{"compound": "the reaction Ru(CH2CHCHCH2)(PhEt)* → Ru(CH2CHCCH2)(PhEt)* + H* on Ru(10-15) precovered with 1.2 PhEt per nm²", "system": "1.69 nm² cell, PhEt: ethylbenzene", "method": "rev-vdW-DF2", "C-H bond length in the transition state (breaking bond) [Å]": 1.61, "magnitude of the imaginary frequency at the transition state in the rigid-slab approximation [1/cm]": 804, "transition-state net Bader charge of the adsorbate [e]": -0.94, "zero-point energy correction to the forward activation energy [eV]": -0.14}
{"compound": "decomposition of chemisorbed or physisorbed CH₂C to surface-bound CHC and H on Al/Ru-terminated RuAl(110)", "method": "rev-vdW-DF2", "C-H bond length in the transition state (breaking bond) [Å]": 1.54, "magnitude of the imaginary frequency at the transition state in the rigid-slab approximation [1/cm]": 788, "transition-state net Bader charge of the adsorbate [e]": -0.67, "zero-point energy correction to the forward activation energy [eV]": -0.15}
{"compound": "reaction Ni(Me-amd)2* → Ni(CH3NC(CH3)NCH2)(Me-amd)* + H* on Ni(111)", "system": "Me-amd: N,N'-dimethylacetamidinate", "method": "rev-vdW-DF2", "C-H bond length in the transition state (breaking bond) [Å]": 1.52, "magnitude of the imaginary frequency at the transition state in the rigid-slab approximation [1/cm]": 973, "transition-state net Bader charge of the adsorbate [e]": -0.62, "zero-point energy correction to the forward activation energy [eV]": -0.16}
{"compound": "H transfer from adsorbed CH₂CHCHC to the Ni/Si-terminated NiSi(010) surface (unit cell with b < a < c) to give CHCHCHC* and H*", "method": "rev-vdW-DF2", "C-H bond length in the transition state (breaking bond) [Å]": 1.68, "magnitude of the imaginary frequency at the transition state in the rigid-slab approximation [1/cm]": 807, "transition-state net Bader charge of the adsorbate [e]": -2.21, "zero-point energy correction to the forward activation energy [eV]": -0.19}
{"compound": "the reaction CHCHCHC* → CCHCHC* + H* on Si-terminated hexagonal MoSi2(10-11)", "method": "rev-vdW-DF2", "remark": "the surface itself rearranges; a much lower path may exist", "C-H bond length in the transition state (breaking bond) [Å]": 1.44, "magnitude of the imaginary frequency at the transition state in the rigid-slab approximation [1/cm]": 789, "transition-state net Bader charge of the adsorbate [e]": -2.84, "zero-point energy correction to the forward activation energy [eV]": -0.18}
{"compound": "reaction Rh(cod)(Cp)* → Rh(cyclo[CCHCHCHCH])(cod)* + H* on Rh(111) precovered with 7.6 CO per nm²", "system": "1.57 nm² cell, cod: 1,5-cyclooctadiene", "method": "rev-vdW-DF2", "C-H bond length in the transition state (breaking bond) [Å]": 1.66, "magnitude of the imaginary frequency at the transition state in the rigid-slab approximation [1/cm]": 671, "transition-state net Bader charge of the adsorbate [e]": 0.54, "zero-point energy correction to the forward activation energy [eV]": -0.16}
{"compound": "reaction Ir(MeCp)(cod)* → Ir(cyclo[CCH2CH2CHCHCH2CH2CH])(MeCp)* + H* on Ir(111) precovered with 5.6 CO per nm²", "system": "1.61 nm² cell, cod: 1,5-cyclooctadiene", "method": "rev-vdW-DF2", "C-H bond length in the transition state (breaking bond) [Å]": 1.70, "magnitude of the imaginary frequency at the transition state in the rigid-slab approximation [1/cm]": 838, "transition-state net Bader charge of the adsorbate [e]": 0.37, "zero-point energy correction to the forward activation energy [eV]": -0.23}
{"compound": "elementary step CH₃CH(CH₃)N* → CH₃C(CH₃)N* + H* on the Al/Cu-terminated η2-CuAl(001) surface, with cell axes ordered b < c < a", "method": "rev-vdW-DF2", "C-H bond length in the transition state (breaking bond) [Å]": 1.62, "magnitude of the imaginary frequency at the transition state in the rigid-slab approximation [1/cm]": 567, "transition-state net Bader charge of the adsorbate [e]": -1.62, "zero-point energy correction to the forward activation energy [eV]": -0.16}